crystal; space group; system; method; remark; result
rhombohedral Ti6NiS14; R-3; -; HSE06+D3; -; formation energy from the elements -1.23 eV per atom
Mg5Zn14ScO(OH)20F19; P1; (110) surface; r2SCAN; -; surface formation energy 0.71 J m-2
monoclinic TcW3TaO15; P21; -; r2SCAN; -; total magnetic moment per atom 0.00 μB/atom
orthorhombic Mo2MnLu2O12(100); Pbcn; slab: large; the study of adsorption in HSE06 (starting from r2SCAN's structures); -; HSE06 adsorption energy of OH 2.36 eV
Gd25Mo3O48; R-3; -; r2SCAN; the magnetic order is undecided; total magnetic moment per atom 2.26 μB/atom
tetragonal BeOsSi; I4mm; -; r2SCAN; -; bulk modulus 255 GPa
triclinic Be8Zn2Se7S3(20-1); P1; -; r2SCAN+rVV10; -; surface formation energy 0.64 J m-2
rhombohedral HfCa4O6; R-3c; -; r2SCAN; -; "crystal density 4.82 g cm⁻³; energy above the lowest-energy combination of other phases 130 meV per atom; energy of cohesion 6.17 eV per atom"
rhombohedral TiGd15O24; R-3; -; r2SCAN; -; cell volume per atom 15.4 Å³/atom
orthorhombic AlZr6Te; Cmcm; -; r2SCAN; -; cell volume per atom 21.9 Å³/atom
monoclinic HfSe3(001); P21/m; -; the study of adsorption in HSE06 (starting from r2SCAN+rVV10's structures); -; HSE06 adsorption energy of CO 0.01 eV
InGaSeS2; R-3m; -; HSE06+D3; -; total magnetic moment per atom 0.00 μB/atom